## (110)-oriented Ag1 Ca1 Sr1 surface (I4mm, no. 107), d$_{slab}$ = 10.7 Å
PET-OMat-S (machine-learned potential) results
surface energy: 0.37 J m-2

## (001)-oriented Ga1 La2 Te1 surface (Cmcm, no. 63), d$_{slab}$ = 8.7 Å
HSE06 results
DOS within ~0.2 eV of E$_F$: 0.644 states/eV per atom